Simulation summary

compound & space group & system & functional & remark & result \\
\hline
NbSi$_{2}$ & P6$_{2}$22 & Nb vacancy (V$_{\mathrm{Nb}}$) diffusion, self-diffusion & PBEsol on r2SCAN geometries & not checked against measurements; an upper bound; activation energies built on it missed their lab check & activation energy for migration in the [001] direction 4.77 eV; upper bound on the 3D migration barrier 4.98 eV \\
Ta$_{4}$N$_{5}$ & I4/m & migration of the W interstitial & r2SCAN meta-GGA & not checked against measurements & activation energy for migration in the [001] direction 4.72 eV; upper bound on the 3D migration barrier 4.74 eV; formation energy of the highest transition state for W migration, referenced to bulk W 7.66 eV \\
AlV$_{2}$C & P6$_{3}$/mmc & migration of the Pt interstitial & RPBE on r2SCAN geometries & not checked against measurements & in-plane migration barrier, (001) plane 0.30 eV; upper bound on the 3D migration barrier 9.27 eV; formation energy of the highest transition state for Pt migration, referenced to bulk Pt 1.85 eV \\
diffusion of the interstitial B along the (112)[1-10] symmetric tilt grain boundary in θ-CuAl2 & - & - & r2SCAN meta-GGA & not checked against measurements & migration barrier E$_{m}$, [1-10] direction 1.05 eV; migration barrier E$_{m}$, [11-1] direction 0.86 eV; minimum migration barrier over directions, relative to the bulk value 0.57 eV; migration barrier in the easiest direction minus the bulk's, plus the segregation energy 0.58 eV \\
NbB$_{2}$ & P6/mmm & migration of the Ni interstitial & PBEsol on r2SCAN geometries & not checked against measurements & in-plane migration barrier, (001) plane 2.31 eV; 3D migration barrier 2.47 eV; formation energy of the highest transition state for Ni migration, referenced to bulk Ni 6.99 eV; energy cost of the true interstitial over the most stable form, where it replaces a host atom on its site 2.12 eV; activation energy for migration as a true interstitial, with no stop on a host atom's site 0.19 eV \\
Mo vacancy at the Si-terminated C11b MoSi$_{2}$(112) surface & - & most stable of the surface-atom displacements tried in the original surface cell & r2SCAN meta-GGA & this method missed its lab check on pure metals' adatoms; its lowest form is Si vacancy plus Mo vacancy plus Si adatom; a lower path may exist; a lower form of the defect may exist; may depend on the cell's size; may not be converged with the cell's size; uses lower magnetic states in which it wasn't relaxed; this form of the face wouldn't be stable in equilibrium & hopping barrier along [11-1] 4.40 eV; Arrhenius activation energy for diffusion (formation + migration) in direction [11-1], stoichiometric material at 300 °C 5.85 eV; hopping barrier along [11-1] measured from the deepest metastable state on the hop path 3.95 eV \\
diffusion of the pair of substitutional S and a vacancy on Si sites along the (101) twin boundary in MnP-type NiSi & - & - & GGA-PBEsol & not checked against measurements & migration barrier E$_{m}$, [010] direction 1.32 eV; migration barrier E$_{m}$, [-101] direction 1.36 eV; minimum migration barrier over directions, relative to the bulk value -0.24 eV; migration barrier in the easiest direction minus the bulk's, plus the segregation energy -0.34 eV \\
Nb$_{4}$N$_{3}$ & I4/mmm & vacancy-mediated Ti diffusion, substitutional on the Nb site, paired with V_Nb & HSE06 on r2SCAN geometries & not checked against measurements; a hybrid on so coarse a k-mesh is unreliable in a metal; activation energies built on it missed their lab check & in-plane migration barrier, (001) plane 3.43 eV; peak energy of the highest impurity–vacancy exchange step, measured from the most strongly bound impurity–vacancy pair 3.43 eV \\
AuAl2 & Fm-3m & Fe migration by the vacancy mechanism, on Al's site, paired with a vacancy of Al & optB86b-vdW on r2SCAN geometries & not checked against measurements; a lower path may be missing; activation energies built on it missed their lab check & 3D migration barrier 1.03 eV; peak energy of the highest impurity–vacancy exchange step, measured from the most strongly bound impurity–vacancy pair 0.99 eV \\
RuSi & Pm-3m & Fe migration by the vacancy mechanism, on Si's site, paired with a vacancy of Si & PBEsol on r2SCAN geometries & not checked against measurements; activation energies built on it missed their lab check & 3D migration barrier 3.11 eV; peak energy of the highest impurity–vacancy exchange step, measured from the most strongly bound impurity–vacancy pair 3.11 eV \\
Ta$_{2}$N & P-31m & vacancy-mediated K diffusion, substitutional on the Ta site, paired with V_Ta & RPBE on r2SCAN geometries & not checked against measurements; activation energies built on it missed their lab check & in-plane migration barrier, (001) plane 4.81 eV; upper bound on the 3D migration barrier 5.09 eV; peak energy of the highest impurity–vacancy exchange step, measured from the most strongly bound impurity–vacancy pair 4.24 eV \\
AlTi$_{2}$N & P6$_{3}$/mmc & vacancy-mediated Mg diffusion, substitutional on the Al site, paired with V_Al & r2SCAN meta-GGA & not checked against measurements; activation energies built on it missed their lab check & in-plane migration barrier, (001) plane 0.82 eV; peak energy of the highest impurity–vacancy exchange step, measured from the most strongly bound impurity–vacancy pair 0.77 eV \\
Ti$_{2}$N & P4$_{2}$/mnm & migration of the In interstitial & r2SCAN meta-GGA & not checked against measurements; a lower, disordered structure isn't counted & activation energy for migration in the [001] direction 0.28 eV; 3D migration barrier 2.04 eV; formation energy of the highest transition state for In migration, referenced to bulk In 7.05 eV \\
NiAl & Pm-3m & Y migration by the vacancy mechanism, on Al's site, paired with a vacancy of Al & RPBE on r2SCAN geometries & not checked against measurements; activation energies built on it missed their lab check & 3D migration barrier 2.13 eV; peak energy of the highest impurity–vacancy exchange step, measured from the most strongly bound impurity–vacancy pair 2.13 eV \\
Ti$_{3}$SiC$_{2}$ & P6$_{3}$/mmc & migration of the Rh interstitial & optB86b-vdW on r2SCAN geometries & not checked against measurements & in-plane migration barrier, (001) plane 0.37 eV; upper bound on the 3D migration barrier 8.16 eV; formation energy of the highest transition state for Rh migration, referenced to bulk Rh 0.66 eV \\
diffusion of the pair of substitutional P and a vacancy on Al sites along the coincidence interface of Al3Sc(111) with Ti-terminated TiN(111) & - & 1:4 surface unit cells, twist angle 0°, in-plane strain in TiN of -3.4% and -3.4% & GGA-PBEsol & the same calculation in r2SCAN missed its lab check; an idealized interface & migration barrier E$_{m}$, [10-1] direction 1.50 eV; migration barrier E$_{m}$, [-12-1] direction 1.50 eV; minimum migration barrier over directions, relative to the bulk value 0.36 eV; migration barrier in the easiest direction minus the bulk's, plus the segregation energy -0.18 eV \\